First-principles data

| Crystal | Space group | experimental value | Functional | Remark | Result |
|---|---|---|---|---|---|
| 4H-SiC, doped with 10^17.5 cm⁻³ Al, grown at 1400 °C with anion share 1 | - | - | HSE06 defect energies in mass action | an upper limit | log10 of the compensating charge concentration in cm⁻³ 12 |
| (010)-oriented HfSiTe surface | #63 | - | PBE | - | surface energy γ 0.0 J m⁻² |
| 2:1 NC:P mixed monolayer on the carbon face of cubic (3C) SiC(111) | - | - | VASP (PBE) | counted from the hydrogen-terminated face | surface stress change Δτ -5.57 N/m |
| (111)-oriented Ba2PdAu surface | #225 | - | r²SCAN | - | surface energy γ 0.6 J m⁻² |
| Zr3AlC2 MAX phase | - | density = 5.77 g/cm³ (theoretical density from lattice parameters) | PBEsol | - | mass density 5.75 g/cm^3; D(EF) 0.29 per eV per atom |
| K2NiF4-type Ba2RuO4 | I4/mmm | - | r2SCAN+rVV10 | - | mass density 6.90 g/cm^3; ΔE vs. competing phases -24 meV atom⁻¹; cohesive energy of the solid 5.59 eV atom⁻¹; D(EF) 0.26 per eV per atom |
| CaLaSi2 | #38 | - | r²SCAN | - | magnetic moment per atom 0.0 Bohr magnetons per atom |
| KNi12B6 | #166 | - | r²SCAN | - | formation enthalpy -0.2 eV atom⁻¹ |